crystal	symmetry	theory	mean spins with what they induce (Cr) [μB]
CrI6NaRb2	C2/m	r²SCAN+U+rVV10	3